{"formula": "Co4FeInO7", "sg": "P6_3/mmc, hexagonal", "xc": "r²SCAN", "magnetic moment [μB per atom]": 0.00}
{"formula": "CaFe2O12Si4", "sg": "C2, monoclinic", "xc": "LDA", "remark": "not the ground state", "magnetic moment [μB per atom]": 0.53}
{"formula": "Zr2Ni2ZnGe", "sg": "Amm2", "case": "+2% uniaxial strain along [010]", "xc": "PBEsol", "magnetic moment [μB per atom]": 0.00}
{"formula": "IrRu", "sg": "Pm-3m, cubic", "case": "with the lattice vectors of RuTa", "xc": "PBE", "remark": "doubtful", "magnetic moment [μB per atom]": 1.01}
{"formula": "Bi2FeO6Ru", "sg": "C2/m, monoclinic", "case": "pressurized to 3 GPa", "xc": "AM05", "magnetic moment [μB per atom]": 0.45}
{"formula": "F4MnNi", "sg": "Cmmm, orthorhombic", "xc": "PBEsol", "magnetic moment [μB per atom]": 0.50}
{"formula": "Ba2NbO6Ru", "sg": "P4/mmm, tetragonal", "case": "(110) biaxial strain, ε = -1.5%", "xc": "vdW-DF2", "magnetic moment [μB per atom]": 0.11}
{"formula": "MnBi2Se2Te2", "sg": "R3m", "case": "+1% biaxial strain in the (0001) plane", "xc": "PBE+D3(BJ)", "magnetic moment [μB per atom]": 0.71}
{"formula": "Mn3NiF8", "sg": "P-42m", "xc": "PBE", "magnetic moment [μB per atom]": 0.25}
{"formula": "NiO6Sr2W", "sg": "P4/mbm, tetragonal", "xc": "PBEsol", "magnetic moment [μB per atom]": 0.09}
{"formula": "Co2NiRu", "sg": "Pmm2, orthorhombic", "xc": "r2SCAN+rVV10", "magnetic moment [μB per atom]": 1.24}
{"formula": "F6MnNaV", "sg": "P4_2nm, tetragonal", "case": "(001) biaxial strain, ε = +0.5%", "xc": "r²SCAN", "magnetic moment [μB per atom]": 0.78}